{"formula": "tetragonal (P42/nmc) HfO2 with La on 3.12% of the cation sites, Sc on 3.12% of the cation sites and compensating vacancies on 1.56% of the O sites", "case": "stress-free, one quasi-random Hf30LaScO63 cell", "xc": "HSE06 on r2SCAN+rVV10 geometries", "remark": "not checked against measurements; the tetragonal cell is distorted, and is tetragonal only on average", "energy of the highest filled state with respect to the polar Pca2_1 phase's, with the anions as the alignment reference [eV]": -0.06, "E_CBM − E_CBM(polar Pca21 phase), aligned at the anions [eV]": 0.83}
{"formula": "(Gd, Ta):Hf₀.₅Zr₀.₅O₂, antipolar orthorhombic Pbca, Gd/(all cations) = 12.5%, Ta/(all cations) = 12.5%", "case": "stress-free, one quasi-random Hf12Zr12Gd4Ta4O64 cell", "xc": "HSE06 on r2SCAN+rVV10 geometries", "remark": "not checked against measurements; 4f levels left out", "energy of the highest filled state with respect to the polar Pca2_1 phase's, with the anions as the alignment reference [eV]": 0.00, "E_CBM − E_CBM(polar Pca21 phase), aligned at the anions [eV]": -0.16}
{"formula": "non-polar orthorhombic (Pbcn) HfO2 with Zr on 50% of the cation sites, with the dopants filling adjacent cation planes in turn, normal to the polar phase's a axis", "case": "stress-free, Hf16Zr16O64 cell", "xc": "HSE06 on r2SCAN+rVV10 geometries", "remark": "not checked against measurements", "energy of the highest filled state with respect to the polar Pca2_1 phase's, with the anions as the alignment reference [eV]": -0.43, "E_CBM − E_CBM(polar Pca21 phase), aligned at the anions [eV]": 0.12}
{"formula": "m-HfO₂ (P21/c) with 12.5 cat.% Si filling consecutive cation layers one by one along the polar phase's a axis", "case": "stress-free, Hf28Si4O64 cell", "xc": "HSE06 on r2SCAN+rVV10 geometries", "remark": "not checked against measurements", "energy of the highest filled state with respect to the polar Pca2_1 phase's, with the anions as the alignment reference [eV]": 0.17, "E_CBM − E_CBM(polar Pca21 phase), aligned at the anions [eV]": -0.10}
{"formula": "tetragonal (P42/nmc) HfO2 with Ca on 3.12% of the cation sites, compensating vacancies on 1.56% of the O sites and uncompensated vacancies on 1.56% of the O sites", "case": "stress-free, one quasi-random Hf31CaO62 cell", "xc": "HSE06 on r2SCAN+rVV10 geometries", "remark": "not checked against measurements; the tetragonal cell is distorted, and is tetragonal only on average", "energy of the highest filled state with respect to the polar Pca2_1 phase's, with the anions as the alignment reference [eV]": 0.60, "E_CBM − E_CBM(polar Pca21 phase), aligned at the anions [eV]": 0.46}
{"formula": "monoclinic (P21/c) ZrO₂ with Y on 6.25% of cation sites and F on 3.12% of anion sites", "case": "stress-free, one quasi-random Zr30Y2O62F2 cell", "xc": "HSE06 on r2SCAN+rVV10 geometries", "remark": "not checked against measurements", "energy of the highest filled state with respect to the polar Pca2_1 phase's, with the anions as the alignment reference [eV]": 0.00, "E_CBM − E_CBM(polar Pca21 phase), aligned at the anions [eV]": -0.25}
{"formula": "(Al, Ta):ZrO₂, antipolar orthorhombic Pbca, Al/(all cations) = 3.12%, Ta/(all cations) = 3.12%", "case": "stress-free, one quasi-random Zr30AlTaO64 cell", "xc": "HSE06 on r2SCAN+rVV10 geometries", "remark": "not checked against measurements", "energy of the highest filled state with respect to the polar Pca2_1 phase's, with the anions as the alignment reference [eV]": -0.09, "E_CBM − E_CBM(polar Pca21 phase), aligned at the anions [eV]": -0.13}
{"formula": "(Lu, Ta):ZrO₂, antipolar orthorhombic Pbca, Lu/(all cations) = 12.5%, Ta/(all cations) = 12.5%", "case": "stress-free, one quasi-random Zr24Lu4Ta4O64 cell", "xc": "HSE06 on r2SCAN+rVV10 geometries", "remark": "not checked against measurements", "energy of the highest filled state with respect to the polar Pca2_1 phase's, with the anions as the alignment reference [eV]": -0.06, "E_CBM − E_CBM(polar Pca21 phase), aligned at the anions [eV]": -0.16}
{"formula": "Dy-doped m-HfO₂ (P21/c), 18.8 cat% Dy, with 4.69% compensating O vacancies", "case": "stress-free, one quasi-random Hf26Dy6O61 cell", "xc": "HSE06 on r2SCAN+rVV10 geometries", "remark": "not checked against measurements; the polar phase is strongly distorted; 4f levels left out", "energy of the highest filled state with respect to the polar Pca2_1 phase's, with the anions as the alignment reference [eV]": -0.05, "E_CBM − E_CBM(polar Pca21 phase), aligned at the anions [eV]": -0.16}
{"formula": "monoclinic (P21/c) Hf0.5Zr0.5O2 with N on 6.25% of the anion sites and compensating vacancies on 3.12% of the O sites", "case": "stress-free, one quasi-random Hf16Zr16O58N4 cell", "xc": "HSE06 on r2SCAN+rVV10 geometries", "remark": "not checked against measurements", "energy of the highest filled state with respect to the polar Pca2_1 phase's, with the anions as the alignment reference [eV]": 0.04, "E_CBM − E_CBM(polar Pca21 phase), aligned at the anions [eV]": -0.23}
{"formula": "monoclinic (P21/c) HfO2 with In on 12.5% of the cation sites and Nb on 12.5% of the cation sites", "case": "stress-free, one quasi-random Hf24In4Nb4O64 cell", "xc": "HSE06 on r2SCAN+rVV10 geometries", "remark": "not checked against measurements", "energy of the highest filled state with respect to the polar Pca2_1 phase's, with the anions as the alignment reference [eV]": 0.03, "E_CBM − E_CBM(polar Pca21 phase), aligned at the anions [eV]": -0.18}
{"formula": "Hf₀.₅Zr₀.₅O₂ in the antipolar Pbca structure with a cation-site Sn doping level of 6.25%", "case": "stress-free, one quasi-random Hf15Zr15Sn2O64 cell", "xc": "HSE06 on r2SCAN+rVV10 geometries", "remark": "not checked against measurements", "energy of the highest filled state with respect to the polar Pca2_1 phase's, with the anions as the alignment reference [eV]": -0.12, "E_CBM − E_CBM(polar Pca21 phase), aligned at the anions [eV]": -0.07}
{"formula": "antipolar Pbca phase of ZrO₂ with Mg substituted on 3.12% of the cation sites and 1.56% of the O sites vacant for charge compensation", "case": "stress-free, one quasi-random Zr31MgO63 cell", "xc": "HSE06 on r2SCAN+rVV10 geometries", "remark": "not checked against measurements", "energy of the highest filled state with respect to the polar Pca2_1 phase's, with the anions as the alignment reference [eV]": -0.10, "E_CBM − E_CBM(polar Pca21 phase), aligned at the anions [eV]": -0.03}
{"formula": "monoclinic (P21/c) ZrO2 with La on 6.25% of the cation sites, Ce on 3.12% of the cation sites and compensating vacancies on 1.56% of the O sites", "case": "stress-free, one quasi-random Zr29La2CeO63 cell", "xc": "HSE06 on r2SCAN+rVV10 geometries", "remark": "not checked against measurements", "energy of the highest filled state with respect to the polar Pca2_1 phase's, with the anions as the alignment reference [eV]": -0.02, "E_CBM − E_CBM(polar Pca21 phase), aligned at the anions [eV]": -0.33}
{"formula": "Hf₀.₅Zr₀.₅O₂ in the antipolar Pbca structure with a cation-site Ge doping level of 6.25%", "case": "stress-free, one quasi-random Hf15Zr15Ge2O64 cell", "xc": "HSE06 on r2SCAN+rVV10 geometries", "remark": "not checked against measurements", "energy of the highest filled state with respect to the polar Pca2_1 phase's, with the anions as the alignment reference [eV]": 0.11, "E_CBM − E_CBM(polar Pca21 phase), aligned at the anions [eV]": -0.30}
{"formula": "tetragonal (P42/nmc) Hf0.5Zr0.5O2 with Ni on 6.25% of the cation sites and compensating vacancies on 3.12% of the O sites", "case": "stress-free, one quasi-random Hf15Zr15Ni2O62 cell", "xc": "HSE06 on r2SCAN+rVV10 geometries", "remark": "not checked against measurements", "energy of the highest filled state with respect to the polar Pca2_1 phase's, with the anions as the alignment reference [eV]": 0.01, "E_CBM − E_CBM(polar Pca21 phase), aligned at the anions [eV]": 0.43}